DFT results

[DFT-HSE06] AgCa10Cu (I4/mmm, tetragonal), biaxially strained by -1.2% in the (110) plane: density of states within about 0.4 eV of the Fermi level = 0.806 states/eV per atom, energy relative to the unstrained cell = 1.598 meV/atom, mean in-plane stress, positive in tension = -0.535 GPa
[PET-OMAD-S (machine-learned potential)] AuBa2Cu (P6_3/mmc, hexagonal): elastic constant C44 = 25.08 GPa, highest zone-centre vibration of the computed cell = 185.4 cm⁻¹, energy of mixing from BaCu and BaAu in the P63/mmc structure = -44.66 meV/atom, Poisson's ratio (Hill average) = 0.150, longitudinal speed of sound in a polycrystal = 2.919 km/s, transverse speed of sound in a polycrystal = 1.873 km/s
[DFT-PBEsol] ordered Cd0.5Zn0.5S0.75Se0.25 (Pmm2, orthorhombic): bulk modulus = 66 GPa
[DFT (LDA)] GeSSe (P21/c): mean electron effective mass = 0.58 m_e
[SCAN] TiIrAg2 (P4/mmm): volume = 15.6 Å³/atom
[DFT-r2SCAN] BaILuO6 (P312, trigonal): static dielectric constant = 10.3
[DFT-r2SCAN] As2Cd (I4_122, tetragonal): computed smallest direct gap = 1.180 eV
[DFT-HSE06] MgPt2 (P-62m, hexagonal): density of states within about 0.2 eV of the Fermi level = 0.328 states/eV per atom
[DFT-r2SCAN] Cr3MnTa2 (R-3m, rhombohedral): formation energy = 0.07 eV/atom
[vdW-DF3-opt2] ordered AgGaSe0.5S0.5Te (C2, monoclinic): energy of mixing from AgGaSeTe and AgGaSTe in the I212121 structure = -2.404 meV/atom
[DFT-HSE06] ordered Hf0.75Zr0.25N (Pmmm, orthorhombic): computed band gap = 0.00 eV
[r2SCAN+D3(BJ)-ATM] Hg3ZnSeS2Te (Cm): formation energy = -0.36 eV/atom